Calculated properties

Task: estimate the r2SCAN+rVV10 result for NaNpCl6 in C2/m.
Answer: nearest neighbours (Np–Cl) 2.51 Å and nearest neighbours (Na–Cl) 2.77 Å

Task: estimate the r²SCAN result for Ga7Fe5Y in Imm2.
Answer: site moments (Y) -0.10 μB

Task: estimate the r²SCAN result for AgCu3Y2Ge4 in P-4m2.
Answer: width of hyperbolic range 0.00 eV and mean interband ε2 from 800 to 2500 nm 32

Task: estimate the r2SCAN+rVV10 result for Na2Pb3ThS6 in C2/m.
Answer: electron mass (at 5° from a) 0.31 m_e, electron mass (along b) 0.36 m_e and electron mass (at 5° from the normal to the ab plane) 1.0 m_e